Relaxed structures from a DFT study of CHF3 adsorbed on bare Pd(111)

They can include metastable forms and reference structures, such as a clean host or a free molecule. Learned potentials proposed many of the starting structures, and made any amorphous part.

A slab (CF3HPd64), relaxed in r2SCAN+rVV10 with the first 32 atoms held:
69
Lattice="11.0037 0 0 -5.5019 9.5295 0 0 0 24" pbc="T T F"
Pd 0 1.589 5
Pd 2.751 1.589 5
Pd 5.503 1.589 5
Pd 8.254 1.589 5
Pd -1.375 3.971 5
Pd 1.375 3.971 5
Pd 4.127 3.971 5
Pd 6.878 3.971 5
Pd -2.751 6.354 5
Pd 0 6.354 5
Pd 2.751 6.354 5
Pd 5.503 6.354 5
Pd -4.127 8.736 5
Pd -1.375 8.736 5
Pd 1.375 8.736 5
Pd 4.127 8.736 5
Pd 1.375 0.794 7.246
Pd 4.127 0.794 7.246
Pd 6.878 0.794 7.246
Pd 9.629 0.794 7.246
Pd 0 3.177 7.246
Pd 2.751 3.177 7.246
Pd 5.503 3.177 7.246
Pd 8.254 3.177 7.246
Pd -1.375 5.559 7.246
Pd 1.375 5.559 7.246
Pd 4.127 5.559 7.246
Pd 6.878 5.559 7.246
Pd -2.751 7.942 7.246
Pd 0 7.942 7.246
Pd 2.751 7.942 7.246
Pd 5.503 7.942 7.246
Pd 0.002 -0.001 9.481
Pd 2.752 0 9.48
Pd 5.503 0 9.481
Pd 8.255 0 9.481
Pd -1.373 2.38 9.479
Pd 1.377 2.383 9.48
Pd 4.128 2.382 9.481
Pd 6.88 2.382 9.481
Pd -2.751 4.765 9.479
Pd 0.003 4.765 9.48
Pd 2.752 4.764 9.481
Pd 5.504 4.765 9.481
Pd -4.125 7.147 9.481
Pd -1.374 7.146 9.481
Pd 1.377 7.147 9.481
Pd 4.128 7.147 9.48
Pd 0.011 1.582 11.738
Pd 2.764 1.581 11.737
Pd 5.514 1.583 11.738
Pd 8.265 1.583 11.739
Pd -1.369 3.962 11.729
Pd 1.39 3.962 11.737
Pd 4.141 3.965 11.737
Pd 6.889 3.965 11.74
Pd -2.741 6.346 11.738
Pd 2.765 6.349 11.736
Pd 5.514 6.348 11.738
Pd 0.011 6.351 11.737
Pd -4.115 8.729 11.739
Pd -1.365 8.731 11.737
Pd 1.388 8.732 11.737
Pd 4.139 8.73 11.738
H -0.907 4.24 14.253
F 1.055 4.093 14.657
F -0.01 5.989 14.669
C -0.134 4.671 14.902
F -0.425 4.498 16.191

A slab (CF3HPd64), relaxed in r2SCAN+rVV10 with the first 32 atoms held:
69
Lattice="11.0037 0 0 -5.5019 9.5295 0 0 0 24" pbc="T T F"
Pd 0 1.589 5
Pd 2.751 1.589 5
Pd 5.503 1.589 5
Pd 8.254 1.589 5
Pd -1.375 3.971 5
Pd 1.375 3.971 5
Pd 4.127 3.971 5
Pd 6.878 3.971 5
Pd -2.751 6.354 5
Pd 0 6.354 5
Pd 2.751 6.354 5
Pd 5.503 6.354 5
Pd -4.127 8.736 5
Pd -1.375 8.736 5
Pd 1.375 8.736 5
Pd 4.127 8.736 5
Pd 1.375 0.794 7.246
Pd 4.127 0.794 7.246
Pd 6.878 0.794 7.246
Pd 9.629 0.794 7.246
Pd 0 3.177 7.246
Pd 2.751 3.177 7.246
Pd 5.503 3.177 7.246
Pd 8.254 3.177 7.246
Pd -1.375 5.559 7.246
Pd 1.375 5.559 7.246
Pd 4.127 5.559 7.246
Pd 6.878 5.559 7.246
Pd -2.751 7.942 7.246
Pd 0 7.942 7.246
Pd 2.751 7.942 7.246
Pd 5.503 7.942 7.246
Pd 0.002 0 9.481
Pd 2.752 0 9.48
Pd 5.503 0 9.48
Pd 8.254 0 9.48
Pd -1.373 2.382 9.48
Pd 1.377 2.382 9.48
Pd 4.127 2.382 9.48
Pd 6.879 2.382 9.481
Pd -2.75 4.764 9.481
Pd 0.001 4.764 9.48
Pd 2.752 4.765 9.48
Pd 5.503 4.764 9.481
Pd -4.125 7.147 9.48
Pd -1.374 7.147 9.48
Pd 1.377 7.147 9.479
Pd 4.128 7.147 9.48
Pd 0.012 1.582 11.739
Pd 2.762 1.582 11.739
Pd 5.512 1.584 11.738
Pd 8.265 1.584 11.738
Pd -1.365 3.963 11.738
Pd 1.386 3.962 11.737
Pd 4.138 3.963 11.738
Pd 6.888 3.965 11.739
Pd -2.741 6.347 11.738
Pd 0.008 6.345 11.735
Pd 2.765 6.345 11.735
Pd 5.515 6.347 11.738
Pd -4.115 8.729 11.739
Pd -1.366 8.73 11.736
Pd 1.387 8.733 11.735
Pd 4.14 8.731 11.737
F 0.301 6.507 14.703
F 2.475 6.501 14.703
F 1.394 8.386 14.711
C 1.39 7.129 15.174
H 1.39 7.124 16.265

A slab (CF3HPd64), relaxed in rev-vdW-DF2 with the first 32 atoms held:
69
Lattice="11.0752 0 0 -5.5376 9.5914 0 0 0 24.156" pbc="T T F"
Pd 0 1.599 5.033
Pd 2.769 1.599 5.033
Pd 5.539 1.599 5.033
Pd 8.308 1.599 5.033
Pd -1.384 3.997 5.033
Pd 1.384 3.997 5.033
Pd 4.154 3.997 5.033
Pd 6.923 3.997 5.033
Pd -2.769 6.395 5.033
Pd 0 6.395 5.033
Pd 2.769 6.395 5.033
Pd 5.539 6.395 5.033
Pd -4.154 8.793 5.033
Pd -1.384 8.793 5.033
Pd 1.384 8.793 5.033
Pd 4.154 8.793 5.033
Pd 1.384 0.799 7.293
Pd 4.154 0.799 7.293
Pd 6.923 0.799 7.293
Pd 9.692 0.799 7.293
Pd 0 3.198 7.293
Pd 2.769 3.198 7.293
Pd 5.539 3.198 7.293
Pd 8.308 3.198 7.293
Pd -1.384 5.595 7.293
Pd 1.384 5.595 7.293
Pd 4.154 5.595 7.293
Pd 6.923 5.595 7.293
Pd -2.769 7.994 7.293
Pd 0 7.994 7.293
Pd 2.769 7.994 7.293
Pd 5.539 7.994 7.293
Pd 2.766 0.003 9.54
Pd 5.535 0.003 9.541
Pd 8.304 0.002 9.541
Pd 11.073 0.002 9.541
Pd 1.381 2.4 9.54
Pd 4.151 2.4 9.54
Pd 6.92 2.4 9.541
Pd 9.688 2.399 9.539
Pd -0.002 4.798 9.539
Pd 2.766 4.798 9.54
Pd 5.535 4.798 9.541
Pd 8.302 4.799 9.539
Pd -1.388 7.196 9.54
Pd 1.382 7.196 9.54
Pd 4.151 7.196 9.54
Pd 6.919 7.196 9.541
Pd 0.002 1.598 11.809
Pd 2.772 1.597 11.809
Pd 5.541 1.599 11.809
Pd 8.31 1.599 11.81
Pd -1.385 3.995 11.803
Pd 1.389 3.995 11.806
Pd 4.157 3.996 11.808
Pd 6.925 3.996 11.81
Pd -2.767 6.393 11.809
Pd 0.002 6.396 11.806
Pd 2.772 6.394 11.808
Pd 5.541 6.394 11.809
Pd -4.151 8.792 11.809
Pd -1.382 8.792 11.809
Pd 1.388 8.793 11.809
Pd 4.156 8.792 11.809
H -0.887 4.269 14.443
F 1.049 4.116 15.005
F -0.043 6.016 15.009
C -0.17 4.679 15.176
F -0.575 4.444 16.437

A slab (CF3HPd64), relaxed in vdW-DF2 with the first 32 atoms held:
69
Lattice="11.5682 0 0 -5.7841 10.0183 0 0 0 25.2312" pbc="T T F"
Pd 0 1.671 5.256
Pd 2.892 1.671 5.256
Pd 5.785 1.671 5.256
Pd 8.677 1.671 5.256
Pd -1.446 4.175 5.256
Pd 1.445 4.175 5.256
Pd 4.339 4.175 5.256
Pd 7.231 4.175 5.256
Pd -2.892 6.68 5.256
Pd 0 6.68 5.256
Pd 2.892 6.68 5.256
Pd 5.785 6.68 5.256
Pd -4.339 9.184 5.256
Pd -1.446 9.184 5.256
Pd 1.445 9.184 5.256
Pd 4.339 9.184 5.256
Pd 1.445 0.835 7.618
Pd 4.339 0.835 7.618
Pd 7.231 0.835 7.618
Pd 10.123 0.835 7.618
Pd 0 3.34 7.618
Pd 2.892 3.34 7.618
Pd 5.785 3.34 7.618
Pd 8.677 3.34 7.618
Pd -1.446 5.844 7.618
Pd 1.445 5.844 7.618
Pd 4.339 5.844 7.618
Pd 7.231 5.844 7.618
Pd -2.892 8.349 7.618
Pd 0 8.349 7.618
Pd 2.892 8.349 7.618
Pd 5.785 8.349 7.618
Pd -0.001 0 9.963
Pd 2.89 0.001 9.963
Pd 5.783 0.001 9.963
Pd 8.675 0.001 9.963
Pd 1.444 2.505 9.962
Pd 4.337 2.506 9.963
Pd 7.229 2.506 9.963
Pd 10.121 2.503 9.96
Pd -0.001 5.011 9.961
Pd 2.891 5.01 9.962
Pd 5.782 5.01 9.963
Pd 8.673 5.011 9.96
Pd -4.34 7.515 9.963
Pd -1.448 7.515 9.962
Pd 1.445 7.515 9.962
Pd 4.337 7.515 9.962
Pd 0.005 1.666 12.331
Pd 2.899 1.665 12.331
Pd 5.791 1.666 12.331
Pd 8.683 1.667 12.333
Pd -1.445 4.167 12.322
Pd 1.454 4.168 12.325
Pd 4.346 4.17 12.331
Pd 7.237 4.171 12.333
Pd -2.887 6.673 12.331
Pd 0.005 6.678 12.325
Pd 2.9 6.676 12.329
Pd 5.791 6.675 12.331
Pd -4.332 9.179 12.332
Pd -1.441 9.18 12.331
Pd 1.453 9.181 12.331
Pd 4.345 9.18 12.331
H -0.916 4.47 15.193
F 1.075 4.33 15.547
F -0.026 6.256 15.551
C -0.136 4.914 15.812
F -0.41 4.755 17.137
